Calculated properties

CsAu3Si [C2/m]; DFT (r2SCAN); formation enthalpy -0.3 eV per atom
Ge2VO6 [P21/c]; r²SCAN+U; calculated E_gap 1.0 eV